First-principles data

Compound, Space group, System, Functional, Calculated widest gap near the Fermi level [eV], Calculated gap between filled and empty levels [eV]
Sr4As2O, I4/mmm, "strontium-site calcium (10-fold site), 1 in 20", PBEsol+D3(BJ), 1.237, 1.237